Simulation summary

TaNbSe (P4mm) | r2SCAN+D3(BJ) | DOS near EF (about ±0.2 eV): 0.563 states/eV per atom
YO₂ (I4₁/amd) | DFT (PBEsol) | DOS near EF (about ±0.2 eV): 2.051 states/eV per atom | relative total energy (C2/m phase taken as zero): 553.1 meV per atom